First-principles data

Calculations on MgRh3 (No. 221) with r2SCAN yield a crystallographic density Dx of 9.74 g cm⁻³, a formation energy ΔEcp relative to the most competing phases of 71 meV per atom, a cohesive energy (E_coh) of 4.69 eV per atom and a density of states at the Fermi level of 1.04 per eV per atom.
With r2SCAN, we obtain for SrZnAsF (No. 129) a crystallographic density Dx of 5.35 g cm⁻³, a formation energy ΔEcp relative to the most competing phases of -18 meV per atom and a cohesive energy (E_coh) of 3.87 eV per atom.